Task: estimate the r2SCAN+U result for chromia (R3̄c).
Answer: formation energy -2.38 eV/atom
Experimentally, it has a formation enthalpy of -1139.7 kJ/mol (298 K).

Task: estimate the r2SCAN+rVV10 result for MgSc2O4 (Fd-3m).
Answer: formation energy -3.61 eV/atom

Q: What does r2SCANh give for zinc-blende beryllium telluride?
A: The formation energy is -0.50 eV/atom.

Q: What does r2SCAN give for rocksalt-derived Mg₂NbN₃ (C2/m)?
A: The formation energy is -1.22 eV/atom.

Q: What does HSE06+D3 give for Pb2Sb2Te5 (P-3m1)?
A: The formation energy is -0.25 eV/atom.

Q: What does r2SCAN give for Ta₄W₃Ru (Pmmm)?
A: The formation energy is -0.23 eV/atom.

Task: estimate the r2SCAN result for Mn2Fe5Al (P4/mmm).
Answer: formation energy -0.03 eV/atom

Q: What does r2SCAN give for La₂GaN₃ (C2/c)?
A: The formation energy is -1.26 eV/atom.

Task: estimate the r2SCAN result for Y₄HfN₅ (C2/m).
Answer: formation energy -1.98 eV/atom

Q: What does HSE06 give for BiWAsO₆ (Amm2)?
A: The formation energy is -1.61 eV/atom.

Q: What does r2SCAN+rVV10 give for rutile-type vanadium(II) fluoride?
A: The formation energy is -3.08 eV/atom.

Task: estimate the r2SCAN result for copper chromium diselenide (R3m).
Answer: formation energy -0.58 eV/atom

Task: estimate the r2SCAN result for HoRhGe (Pnma).
Answer: formation energy -1.08 eV/atom

Task: estimate the r2SCAN+rVV10 result for Hg2Sn2Sb3As (C2).
Answer: formation energy 0.03 eV/atom

Q: What does r2SCAN give for Sr₄PdCu₃ (P6̄m2)?
A: The formation energy is -0.21 eV/atom.

Q: What does r2SCAN give for Dy₃CuSiS₇ (P6₃)?
A: The formation energy is -1.78 eV/atom.

Q: What does r2SCAN+rVV10 give for La₅SbTe₄ (R3̄m)?
A: The formation energy is -1.79 eV/atom.

Q: What does r2SCAN give for TiNi6Si (P4/mmm)?
A: The formation energy is -0.43 eV/atom.

Task: estimate the r2SCAN+rVV10 result for lithium metathiogermanate (Cc).
Answer: formation energy -1.03 eV/atom

Q: What does r2SCAN give for magnesium selenite (R3̄)?
A: The formation energy is -1.77 eV/atom.
Measurements on MgSeO3 (amorphous) find a formation enthalpy of -892.22 kJ/mol (298 K).

Task: estimate the r2SCAN+rVV10 result for Sc3MgIn4 (I4/mmm).
Answer: formation energy -0.49 eV/atom

Task: estimate the r2SCAN result for RuAs₂O₆ (P4₂/mnm).
Answer: formation energy -1.07 eV/atom

Task: estimate the r2SCAN+rVV10 result for Sb₈Te₉ (R3̄m).
Answer: formation energy -0.12 eV/atom

Task: estimate the r2SCAN result for K₂Mg₂O₃ (P2₁/c).
Answer: formation energy -2.18 eV/atom